Simulation summary

Formula	Space group	System	Theory	Remark	Result
monoclinic In6P5As	Pm, monoclinic	neutral P vacancy (site 5 of 5), 24-atom supercell, referenced to the pure elements	r²SCAN	-	formation enthalpy 2.77 eV
monoclinic AuSn4Sb(1 1 0) surface	C2/c, monoclinic	thickness t = 11.4 Å	r²SCAN	-	average DOS within approximately ±0.2 eV of the Fermi level 0.416 states/eV per atom
SnPtO4	C2/m	sheet, 1 layer	r2SCAN+D3(BJ)	-	electron effective mass 0.66 mₑ
trigonal Sc3NiGa3Ge2	P31m, trigonal	Si replacing Ge, on 1 of 6 sublattice sites	r2SCAN+rVV10	-	average DOS within approximately ±0.4 eV of the Fermi level 0.448 states/eV per atom
hexagonal Hf3AuCu2Zn3(10-10) surface	P-62m, hexagonal	thickness t = 6.0 Å	HSE	-	calculated band gap 0.00 eV
ZrPdIn2	Cmcm	(001) surface, 13.9 Å film	r²SCAN	-	workfunction 4.16 eV
tetragonal HfRhNi2	P4/mmm, tetragonal	neutral Hf vacancy, 32-site supercell	GGA-PBEsol	-	average DOS within approximately ±0.4 eV of the Fermi level 1.074 states/eV per atom; spin polarisation in the vicinity of the Fermi level -14.20 %; net spin magnetic moment per cell 3.914 μB; largest on-site spin moment 0.284 μB
tetragonal Fr2KCdF6	I4/m, tetragonal	Br replacing F (site 1 of 2), on 1 of 18 sublattice sites	GGA-PBEsol	-	substitutional energy 2.14 eV
monoclinic Ga2PAs	P21/m, monoclinic	-	WC	-	ΔH_f -0.21 eV/atom
brownmillerite dicalcium aluminate	-	Sb replacing Ca, on 1 of 8 sublattice sites	GGA-PBEsol	-	substitutional energy 6.58 eV
K2AgVSe4	Fddd	As substituting for Se, 1 in 16	GGA-PBEsol	doubtful: it relaxed to a cell whose proportions differ from the given one's by over 8%	net spin magnetic moment per cell 1 μB; largest on-site spin moment 0.242 μB
monoclinic VMoAs4(0 1 0) surface	Cm, monoclinic	thickness t = 9.8 Å	DFT-LDA	-	average DOS within approximately ±0.2 eV of the Fermi level 0.525 states/eV per atom
monoclinic CsSiP2O7F	P21, monoclinic	Ga replacing Si, on 1 of 4 sublattice sites	PBEsol+D3(BJ)	-	net spin magnetic moment per cell 0.994 μB; largest on-site spin moment 0.098 μB
UPtAl	P-62m	neutral Pt vacancy (next to 3 Al and 6 U), 27-atom cell	GGA-PBEsol	-	average DOS within approximately ±0.4 eV of the Fermi level 1.584 states/eV per atom; spin polarisation in the vicinity of the Fermi level 25.53 %; net spin magnetic moment per cell 8.541 μB; largest on-site spin moment 1.494 μB
rhombohedral Sc4IrCo2	R-3m, rhombohedral	neutral Co vacancy, 28-site supercell	TM	-	average DOS within approximately ±0.4 eV of the Fermi level 0.625 states/eV per atom
tetragonal NpFe2Ge2(1 0 0) surface	I4/mmm, tetragonal	thickness t = 4.0 Å	DFT-LDA	-	workfunction 4.53 eV
Fr2Ag4Cu2TeS3	Cm	-	r²SCAN	doubtful	electron effective mass 0.50 mₑ
tetragonal HfPd2Ag	P4/mmm, tetragonal	Zr replacing Hf, on 1 of 8 sublattice sites	rev-vdW-DF2	-	average DOS within approximately ±0.4 eV of the Fermi level 0.370 states/eV per atom
tetragonal LaSc2Al2(1 0 0) surface	P4/mbm, tetragonal	thickness t = 8.5 Å	HISS+SOC	-	average DOS within approximately ±0.2 eV of the Fermi level 0.684 states/eV per atom
Ag4Cu	I4/mmm	neutral Cu-on-Ag antisite (next to 8 Ag and 4 Cu), 25-atom cell	BEEF-vdW	-	average DOS within approximately ±0.4 eV of the Fermi level 0.278 states/eV per atom
tetragonal AgIn4	I4/mmm, tetragonal	neutral In vacancy (next to 4 Ag and 8 In), 25-site supercell	r²SCAN	doubtful	average DOS within approximately ±0.4 eV of the Fermi level 0.407 states/eV per atom
monoclinic Au2AsPO8	C2, monoclinic	-	N12	doubtful: it relaxed to a cell whose proportions differ from the given one's by over 8%	B_0 27 GPa
trigonal Hf3ZrS5Te3	P3m1, trigonal	neutral Te antisite on the S site (site 1 of 5), 48-atom supercell, referenced to the pure elements	MACE-MPA-0 (machine-learned potential)	doubtful: it includes the strain energy of another functional's geometry	formation enthalpy 1.27 eV
rhombohedral Y2Fe3Al	R-3m, rhombohedral	neutral O interstitial defect, 24-site supercell	PBEsol+DMFT	-	largest persistent d-electron local moment in the paramagnet 1.561 μB; largest equal-time local magnetic moment of any d shell 2.270 μB